Simulation summary

Q: What does PBEsol give for GePtO4 (Cmmm)?
A: The ΔE_f is -1.13 eV per atom.

Task: estimate the RPA@r2SCAN result for MgZrRhAl (F-43m).
Answer: ΔE_f -0.60 eV per atom

Q: What does PBEsol give for KTlGe2Br6 (R3)?
A: The ΔE_f is -0.98 eV per atom.

Q: What does LAK give for YNiAl (P-62m)?
A: The ΔE_f is -0.54 eV per atom.

Task: estimate the PET-OMat-S (machine-learned potential) result for Nb2GaC (R3m).
Answer: ΔE_f -0.54 eV per atom

Q: What does r2SCAN give for ordered HgS0.25Te0.75 (Amm2)?
A: The ΔE_f is -0.18 eV per atom.

Q: What does rVV10 give for NbVO5 (Pmn2_1)?
A: The ΔE_f is -2.62 eV per atom.

Task: estimate the LDA result for Ru3Zn (P4/mmm) (remark: doubtful: it includes the strain energy of another functional's geometry).
Answer: ΔE_f 0.07 eV per atom

Task: estimate the HSE06 result for LiLa2O3H (Immm).
Answer: ΔE_f -2.65 eV per atom

Task: estimate the SOGGA result for LaCaSi4 (I-4m2).
Answer: ΔE_f -0.62 eV per atom

Q: What does optB88-vdW give for SnSSe (Cc)?
A: The ΔE_f is -0.37 eV per atom.

Q: What does MS1 give for A15 Nb3Pt?
A: The ΔE_f is -0.49 eV per atom.

Q: What does HSE06 give for Li2ScGaTe4 (I-4) (remark: doubtful: it includes the strain energy of another functional's geometry)?
A: The ΔE_f is -0.96 eV per atom.

Q: What does WC give for V3Nb3Ir2 (R32) (remark: doubtful: it includes the strain energy of another functional's geometry)?
A: The ΔE_f is -0.42 eV per atom.

Q: What does r2SCAN give for CaMgScAg3 (I4/mmm)?
A: The ΔE_f is -0.24 eV per atom.

Q: What does PBEsol+SOC give for VRh2Ir (P4/mmm) (remark: doubtful: it includes the strain energy of another functional's geometry)?
A: The ΔE_f is -0.43 eV per atom.

Task: estimate the BLYP result for GaAl5 (P-6m2) (remark: doubtful: it includes the strain energy of another functional's geometry).
Answer: ΔE_f 0.09 eV per atom

Q: What does r2SCAN give for Cd2SrS3 (Immm)?
A: The ΔE_f is -1.29 eV per atom.

Q: What does optB88-vdW give for Fe2Co3Si (P-3m1) (remark: doubtful: it includes the strain energy of another functional's geometry)?
A: The ΔE_f is -0.19 eV per atom.

Task: estimate the PBEsol result for Al6N2P2SbAs (P1) (remark: doubtful: it relaxed to a cell whose proportions differ from the given one's by over 8%).
Answer: ΔE_f -0.55 eV per atom

Q: What does PBEsol give for Mg5CdO6 (P-3m1)?
A: The ΔE_f is -2.46 eV per atom.

Q: What does r2SCAN+SOC give for In2AuAg (Fm-3m)?
A: The ΔE_f is -0.03 eV per atom.

Task: estimate the r2SCAN+SOC result for ZnCd2Al2Te6 (P1) (remark: doubtful: it includes the strain energy of another functional's geometry).
Answer: ΔE_f -0.54 eV per atom

Q: What does MACE-MPA-0 (machine-learned potential) give for WRh2Al (I4/mmm)?
A: The ΔE_f is -0.41 eV per atom.

Task: estimate the SevenNet-0 (machine-learned potential) result for SrCu3Si2 (P6/mmm).
Answer: ΔE_f -0.23 eV per atom

Q: What does PBEsol give for NaInS2 (C2)?
A: The ΔE_f is -0.86 eV per atom.

Task: estimate the MACE-MPA-0 (machine-learned potential) result for RbInO2 (R3m).
Answer: ΔE_f -1.61 eV per atom

Q: What does r2SCAN give for LuHfZr2 (Cmmm)?
A: The ΔE_f is 0.10 eV per atom.

Task: estimate the PBEsol result for CaAg3Ge (P4mm).
Answer: ΔE_f -0.21 eV per atom

Task: estimate the LDA result for Cd2GaBiO6 (R3) (remark: doubtful: it includes the strain energy of another functional's geometry).
Answer: ΔE_f -1.48 eV per atom

Q: What does HSE06 give for ordered Hf2In0.5Al0.5 (P-6m2)?
A: The ΔE_f is -0.21 eV per atom.

Q: What does optB88-vdW give for TiAlSi (P-62m) (remark: doubtful: it includes the strain energy of another functional's geometry)?
A: The ΔE_f is -0.38 eV per atom.